Calculated properties

Calculations on SnS (Imm2) (-1.2% biaxial strain in the (010) plane) with rev-vdW-DF2 yield a longest S bond length in the first coordination shell of 2.913 Å and an out-of-plane strain normal to (010) of 0.258 %. Calculations on SnPb₃S₄ (Cmmm) (at 6 GPa) with PBEsol yield a longest S bond length in the first coordination shell of 2.890 Å and a dilatation ΔV/V of -8.099 %. With PBE+D3(BJ), we obtain for Mo₄SSe₇ (Cm) (at 1 GPa) a longest S bond length in the first coordination shell of 2.406 Å and a dilatation ΔV/V of -1.875 %. With PBE+D3(BJ), we obtain for demicheleite-(Br) (BiSBr) (-3% biaxial strain in the (100) plane) a longest S bond length in the first coordination shell of 2.708 Å and an out-of-plane strain normal to (100) of 2.528 %. Calculations on PbZrS3 (Pnma) (-3.6% biaxial strain in the (010) plane) with PBE yield a longest S bond length in the first coordination shell of 2.926 Å and an out-of-plane strain normal to (010) of 1.318 %. Calculations on TaMo₂ReS₈ (Pmm2) (+1% biaxial strain in the (010) plane) with PBE+D3(BJ) yield a longest S bond length in the first coordination shell of 2.453 Å and an out-of-plane strain normal to (010) of -0.338 %. With r2SCAN, we obtain for orthorhombic Ag2SO4 (Fddd) (-2% biaxial strain in the (100) plane) a longest S bond length in the first coordination shell of 1.483 Å and an out-of-plane strain normal to (100) of 3.384 %. With r2SCAN, we obtain for Pb₂STe (Pmm2) (-3% biaxial strain in the (100) plane) a longest S bond length in the first coordination shell of 3.541 Å and an out-of-plane strain normal to (100) of 2.558 %. With PBE+D3(BJ), we obtain for Sb₄S₃Se₃ (Pmc2₁) (+3.6% uniaxial strain along [001]) a longest S bond length in the first coordination shell of 2.678 Å and a mean ε_trans of -0.611 %. Calculations on LiGaVS₄ (Imma) (+1% biaxial strain in the (100) plane) with PBEsol yield a longest S bond length in the first coordination shell of 2.539 Å and an out-of-plane strain normal to (100) of -1.113 %. With PBEsol, we obtain for CuGaSSe (Cc) (at 4 GPa) a longest S bond length in the first coordination shell of 2.279 Å and a dilatation ΔV/V of -4.456 %. Calculations on Pb₅SSe₄ (Immm) (+1.2% uniaxial strain along [001]) with r2SCAN yield a longest S bond length in the first coordination shell of 3.070 Å and a mean ε_trans of -0.374 %. Calculations on ScHS₂ (Cmc2₁) (+1% biaxial strain in the (010) plane) with PBE+D3(BJ) yield a longest S bond length in the first coordination shell of 2.606 Å and an out-of-plane strain normal to (010) of -1.295 %. Calculations on Cd2MnS3 (Imm2) (+2.25% uniaxial strain along [010]) with PBEsol yield a longest S bond length in the first coordination shell of 2.529 Å and a mean ε_trans of -0.854 %. With rVV10, we obtain for Pd₂TeSeS₂ (P2₁) (at 6 GPa) a longest S bond length in the first coordination shell of 2.598 Å and a dilatation ΔV/V of -13.59 %. Calculations on W₃MoS₆Se₂ (Imm2) (-1% biaxial strain in the (010) plane) with PBE+D3(BJ) yield a longest S bond length in the first coordination shell of 2.405 Å and an out-of-plane strain normal to (010) of 0.351 %. Calculations on lautite (CuAsS) (+0.5% biaxial strain in the (010) plane) with r2SCAN yield a longest S bond length in the first coordination shell of 2.293 Å and an out-of-plane strain normal to (010) of -0.373 %. With r2SCAN, we obtain for Ge₂Sb₂S₅ (Cm) (+1% biaxial strain in the (001) plane) a longest S bond length in the first coordination shell of 3.337 Å and an out-of-plane strain normal to (001) of -0.263 %. Calculations on Ni₂OSI₂ (Pmm2) with rev-vdW-DF2 yield a longest S bond length in the first coordination shell of 2.352 Å. With PBE+D3(BJ), we obtain for MoWS₄ (C2/m) (+0.5% biaxial strain in the (100) plane) a longest S bond length in the first coordination shell of 2.410 Å and an out-of-plane strain normal to (100) of -0.162 %. With PBE+D3(BJ), we obtain for WMo₃S₅Se₃ (Pm) (+2% uniaxial strain along [010]) a longest S bond length in the first coordination shell of 2.423 Å and a mean ε_trans of -0.359 %. Calculations on LiCuZrS3 (Cmcm) (+2.25% biaxial strain in the (001) plane) with PBE yield a longest S bond length in the first coordination shell of 2.338 Å and an out-of-plane strain normal to (001) of -0.603 %. Calculations on PbGeS₂ (Pmc2₁) with rev-vdW-DF2 yield a longest S bond length in the first coordination shell of 2.507 Å. Calculations on CsFeS2 (Immm) with r2SCAN yield a longest S bond length in the first coordination shell of 2.239 Å. With PBE+D3(BJ), we obtain for MoReS₄ (Pmma) a longest S bond length in the first coordination shell of 2.440 Å. With r2SCAN, we obtain for Mg₂Cd₆S₃Se₅ (Cm) (-2% biaxial strain in the (001) plane) a longest S bond length in the first coordination shell of 2.569 Å and an out-of-plane strain normal to (001) of 2.289 %. With PBE+D3(BJ), we obtain for Mo₂S₃Te (Imm2) (-1.6% uniaxial strain along [100]) a longest S bond length in the first coordination shell of 2.422 Å and a mean ε_trans of 0.286 %. With PBE, we obtain for Cd5S3SeTe (Imm2) (at 4 GPa) a longest S bond length in the first coordination shell of 2.534 Å and a dilatation ΔV/V of -6.899 %. With PBE, we obtain for CdHgSTe (Pmm2) (+0.5% biaxial strain in the (001) plane) a longest S bond length in the first coordination shell of 2.654 Å and an out-of-plane strain normal to (001) of -0.723 %. Calculations on VSnS₄ (Cmmm) with PBEsol yield a longest S bond length in the first coordination shell of 2.881 Å. With rev-vdW-DF2, we obtain for Sn₄S₂SeTe (Pm) (+0.5% biaxial strain in the (100) plane) a longest S bond length in the first coordination shell of 2.719 Å and an out-of-plane strain normal to (100) of -0.628 %. With r2SCAN, we obtain for Cd₃STe₂ (Cm) (-1.2% biaxial strain in the (001) plane) a longest S bond length in the first coordination shell of 2.615 Å and an out-of-plane strain normal to (001) of 1.139 %.